First-principles data

MoWVReS$_{8}$ (space group Cm) by DFT (LDA) (remark: doubtful: it includes the strain energy of another functional's geometry) => E$_{mix}$ (ref. W$_{2}$VReS$_{8}$ and Mo$_{2}$VReS$_{8}$, both Imm2) -0.857 meV atom⁻¹